Relaxed structures from a DFT study of the aqueous cleavage of the Si-N bond of Si(NH2)2(OH)-N(SiH3)2 (a cluster model of silicon nitride) by HO2⁻ (keeping its O-O bond); 3 further explicit waters

They can include metastable forms and fragments. Learned potentials proposed many of the starting structures.

The reactants' complex (18 H, 3 N, 6 O and 3 Si atoms, charge -1, singlet), relaxed in B3LYP-D4 in a continuum of water:
30
pbc="F F F"
N -1.009 -0.116 1.408
Si -0.368 0.336 -0.164
N -1.073 -0.819 -1.257
O 1.227 0.268 -0.223
N -0.835 1.998 -0.469
Si 0.438 3.153 -0.725
Si -2.492 2.501 -0.528
O 1.268 -1.022 2.613
O 2.153 0.033 2.156
O 2.541 -1.704 -1.306
O 1.864 -3.183 0.949
O -0.736 -3.437 -0.143
H -1.386 0.634 1.988
H -1.663 -0.899 1.429
H -2.088 -0.792 -1.366
H -0.655 -0.855 -2.187
H 1.681 -2.451 1.581
H 1.253 2.867 -1.932
H 1.349 3.28 0.439
H -0.22 4.474 -0.928
H -2.834 3.437 0.576
H -2.81 3.192 -1.806
H -3.358 1.302 -0.409
H 0.363 -0.715 2.268
H 2.029 -2.036 -2.058
H 2.004 -0.925 -0.944
H 1.865 0.147 1.174
H 2.183 -2.723 0.137
H -0.844 -2.536 -0.542
H 0.155 -3.409 0.27

The products' complex (18 H, 3 N, 6 O and 3 Si atoms, charge -1, singlet), relaxed in B3LYP-D4 in a continuum of water:
30
pbc="F F F"
N -2.088 1.899 2.596
Si -0.603 1.025 1.56
N -1.292 -0.498 1.991
O -1.169 1.915 0.25
N 0.07 -1.277 -1.622
Si -1.624 -1.49 -1.867
Si 1.389 -2.129 -2.336
O 0.707 0.184 0.733
O 1.824 1.09 0.421
O 3.756 -0.643 0.324
O 0.764 1.744 -1.844
O 0.434 1.89 2.569
H -2.076 1.647 3.588
H -3.019 1.665 2.239
H -0.902 -1.359 1.618
H -2.265 -0.617 2.255
H -0.599 1.858 -0.546
H -1.83 -2.117 -3.196
H -2.265 -2.362 -0.844
H -2.33 -0.184 -1.829
H 2.451 -1.196 -2.793
H 2.028 -3.089 -1.395
H 0.879 -2.887 -3.505
H 0.31 -0.759 -0.749
H 3.339 -1.495 0.514
H -2.004 2.918 2.548
H 1.289 1.525 -0.996
H 0.514 0.868 -2.184
H 2.996 0.035 0.36
H 1.315 1.838 2.142

An intermediate (18 H, 3 N, 6 O and 3 Si atoms, charge -1, singlet), relaxed in B3LYP-D4 in a continuum of water:
30
pbc="F F F"
N 1.47 -0.291 -0.973
Si -0.451 0.111 -0.234
N -0.82 0.694 -1.843
O 0.26 1.059 0.875
N -0.717 -1.596 0.131
Si -1.728 -1.908 1.514
Si -0.192 -2.931 -0.831
O -2.162 1.661 1.205
O -2.137 0.46 0.378
O 1.882 2.985 0.259
O 0.269 3.333 -2.021
O 1.88 -0.171 2.547
H 1.582 -0.853 -1.822
H 2.043 -0.723 -0.244
H -1.812 0.78 -2.059
H -0.338 0.29 -2.644
H 0.874 3.336 -1.246
H -1.353 -3.274 1.995
H -1.472 -0.989 2.647
H -3.186 -1.981 1.238
H 1.148 -3.447 -0.437
H -1.156 -4.054 -0.71
H -0.106 -2.538 -2.261
H -1.17 1.724 1.367
H 1.773 3.663 0.941
H 1.253 2.233 0.525
H 1.905 0.614 -1.172
H -0.152 2.436 -1.971
H 1.377 -0.906 2.924
H 1.237 0.283 1.918

An intermediate (18 H, 3 N, 6 O and 3 Si atoms, charge -1, singlet), relaxed in B3LYP-D4 in a continuum of water:
30
pbc="F F F"
N -1.259 0.287 1.627
Si -0.145 0.751 0.39
N 0.041 2.53 1.251
O -0.581 1.302 -1.048
N -0.081 -1.193 -0.301
Si -1.099 -1.304 -1.75
Si -0.108 -2.533 0.857
O 1.538 0.631 0.68
O 2.285 -0.231 -0.247
O 3.753 -1.651 1.4
O -2.956 2.313 -1.378
O 1.78 1.403 -2.369
H -1.657 0.978 2.258
H -1.92 -0.473 1.492
H 0.407 2.507 2.208
H 0.683 3.109 0.703
H -2.037 1.906 -1.24
H -1.297 -2.766 -1.987
H -0.432 -0.76 -2.946
H -2.445 -0.744 -1.516
H 0.439 -3.754 0.217
H 0.718 -2.187 2.032
H -1.511 -2.79 1.257
H -0.852 3.03 1.283
H 3.175 -1.11 0.771
H 3.136 -2.01 2.053
H 0.958 -1.054 -0.555
H -3.552 1.552 -1.43
H 2.167 0.79 -1.693
H 0.851 1.469 -2.019
